Formula & Case & Functional & Remark & Result \\
\hline
amorphous Al$_2$O$_3$ surface bearing 7.2 OH groups per nm² & reaction MoF6 → MoF5* + F* at a full inhibitor layer of (dimethylamino)trimethylsilane (bound by SiMe3(NMe2) + H* → SiC3H9* + C2H7N; 2.7 per nm²), 1.11 nm² cell, gas at 10 Pa & transition-state theory on optB88-vdW//r2SCAN+rVV10 & not checked against measurements; one patch of a glass that a learned potential made; the slab has a lower form; with estimated vibrations & log10 of the net turnover frequency in s⁻¹ at 250 °C, neglecting competing reactions -19.0; log10 of the net turnover frequency in s⁻¹ at 400 °C, neglecting competing reactions -15.0 \\
amorphous HfO$_2$ with 6.7 OH per nm² on which Mo(cht)(CO)$_3$ has adsorbed as Mo(cht)(CO)$_2$* with release of CO & reaction Mo(cht)(CO)2* + H2 → MoH(cht)(CO)2* + H* (with that H on an atom that held the fragment, with further changes of bonds), 1.19 nm² cell & ωB97M-V//r2SCAN+rVV10 & not checked against measurements; one patch of a glass that a learned potential made; other bonds change too; the precursor's own reaction is doubtful; the reference surface relaxed to a lower form; the saddle may be that of another motion; the surface rearranged as it relaxed & barrier height measured from the adsorbed state 1.01 eV; transition-state energy relative to the separated reactants 0.89 eV \\
(2×1)-O/W(110) with 1/2 ML of O at 3-fold sites & inhibitor layer of aniline (bound by aniline → C6H6N* + ½ H2), 1.70 nm² cell & RPBE//r2SCAN+rVV10 & r2SCAN+rVV10 missed its lab check on layers' densities and losses & reaction energy per additional molecule on increasing the coverage from 0 to 0.6 nm⁻² 0.32 eV \\
clean TiN(100) & Mo(CO)6 adsorbed on a full inhibitor layer of 1,2,4-triazole (bound by triazole → C2H2N3* + ½ H2; 5.6 per nm²), less one molecule per cell,, 1.78 nm² cell & r2SCAN+rVV10 & not checked against measurements & molecular adsorption energy (negative if bound) -0.95 eV \\
amorphous SiO$_2$ surface bearing 4.1 OH groups per nm² & reaction [C8H18O3P]* + Mo(CO)6 → [C8H18O3P]Mo(CO)5* + CO at a full inhibitor layer of octylphosphonic acid (bound by OctPO3H2 + OH* → PC8H18O3* + H2O; 4.1 per nm²), 1.45 nm² cell, gas at 10 Pa & transition-state theory on r2SCAN+rVV10 & not checked against measurements; a higher saddle may lie on the way; one patch of a glass that a learned potential made; the slab has a lower form; with estimated vibrations & log10 of the net turnover frequency in s⁻¹ at 150 °C, neglecting competing reactions -32.8; log10 of the net turnover frequency in s⁻¹ at 250 °C, neglecting competing reactions -26.6; log10 of the net turnover frequency in s⁻¹ at 350 °C, neglecting competing reactions -22.4 \\
bare Ru(0001) slab & TiI4 adsorbed on a full inhibitor layer of butanethiol (bound by BuSH → C4H9S* + ½ H2; 5.7 per nm²), 1.57 nm² cell, gas at 10 Pa & transition-state theory on r2SCAN+rVV10 & not checked against measurements; with estimated vibrations & log10 of the fractional coverage of physisorbed or chemisorbed intact molecules in equilibrium with the gas at 400 °C, not counting reactions -8.3 \\
a-Si$_3$N$_4$ (F: 4.3 nm⁻², NH: 4.3 nm⁻²) & reaction N-H* + Hf(MeCp)2Me(OMe) → N-Hf(MeCp)2Me* + MeOH (Hf(MeCp)2Me(OMe) = methoxo(methyl)bis(methylcyclopentadienyl)hafnium), 1.16 nm² cell & r2SCAN+rVV10 & its edge-sharing tetrahedra may be unusually reactive; one patch of a glass that a learned potential made; the slab has a lower form & d(Hf–N) of the new bond in the product 2.12 Å \\
bare Cu(111) slab & reaction Hf(NMe2)4 → C8H23HfN4* + H* (by C-H scission; Hf(NMe2)4 = tetrakis(dimethylamido)hafnium) at a full inhibitor layer of octylphosphonic acid (bound by OctPO3H2 → PC8H18O3* + ½ H2; 5.4 per nm²), 1.48 nm² cell & optB88-vdW//r2SCAN+rVV10 & not checked against measurements; a structure isn't fully relaxed; a surface atom is drawn up, over an unknown barrier; from a constrained structure, not a true saddle; its electronic state is in doubt; the inhibitors move aside, over an unknown barrier & transition-state energy relative to the separated reactants 4.21 eV; barrier height measured from the adsorbed state 4.96 eV \\
Si(100)-(2×1), with one OH and one H on each dimer, and every OH on the same side of the row & reaction O-H* + HfCl4 → O-HfCl3* + HCl at a full inhibitor layer of (dimethylamino)trimethylsilane (bound by SiMe3(NMe2) + H* → SiC3H9* + C2H7N; 3.4 per nm²), less one molecule per cell,, 1.18 nm² cell, gas at 10 Pa & transition-state theory on rev-vdW-DF2//r2SCAN+rVV10 & not checked against measurements; from a constrained structure, not a true saddle; with estimated vibrations & Arrhenius activation energy of the reaction from the adsorbed state at 250 °C 0.95 eV; log10[k(250 °C)/s⁻¹] for the adsorbed precursor state reacting 3.9; log10 of the reaction probability at 250 °C -6.5 \\
disordered RuO2 layer on Ru(0001), with 3.8 OH per nm² (a model of ruthenium's native oxide) & bis(ethylcyclopentadienyl)ruthenium adsorbed on a full inhibitor layer of pyridine (bound by pyridine → pyridine*; 1.9 per nm²), 1.57 nm² cell, gas at 10 Pa & transition-state theory on rev-vdW-DF2//r2SCAN+rVV10 & not checked against measurements; its electronic state is in doubt; one patch of a glass that a learned potential made; the reference layer relaxed to a lower form; with estimated vibrations & log10 of the fractional coverage of physisorbed or chemisorbed intact molecules in equilibrium with the gas at 250 °C, not counting reactions -6.1 \\
(0001) surface of wurtzite CoO bearing 5.7 bridging OH groups per square nanometre, representing cobalt native oxide & H2O adsorbed on a full inhibitor layer of butylphosphonic acid (bound by BuPO3H2 → PC4H10O3* + H*; 2.8 per nm²), 1.40 nm² cell, gas at 10 Pa & transition-state theory on optB88-vdW//r2SCAN+rVV10 & r2SCAN+rVV10 missed its lab check on layers' densities and losses; includes a rearrangement of the surface; this method nearly closes the oxide's gap & log10 of the fractional coverage of physisorbed or chemisorbed intact molecules in equilibrium with the gas at 250 °C, not counting reactions -7.3 \\
clean tetragonal W$_2$N(001) with a β-Mo$_2$N-type structure & reaction Ru(EtCp)2 → C14H17Ru* + H* (by C-H scission, with the H going to the surface's N; Ru(EtCp)2 = bis(ethylcyclopentadienyl)ruthenium), 1.46 nm² cell & optB88-vdW//r2SCAN+rVV10 & not checked against measurements; its electronic state is in doubt; the slab has a lower form & reaction energy to the adsorbed products, relative to the separated reactants -2.52 eV \\